First-principles data

Mg4Nb6O19 (I23)
functional: hybrid DFT (HSE06)
calculated Eg: 3.84 eV

ZnBeSi₂N₄ (I4̄, #82)
functional: DD-r2SCANH with spin-orbit coupling
calculated Eg: 5.64 eV

La₄AgTe₃ (lanthanum silver telluride) (P2/c, #13)
functional: hybrid DFT (HSE06)
calculated Eg: 0.00 eV

Gd₇Sc₈RuO₁₆ (gadolinium scandium ruthenium oxide) (Pm, #6)
functional: hybrid DFT (HSE06)
calculated Eg: 0.00 eV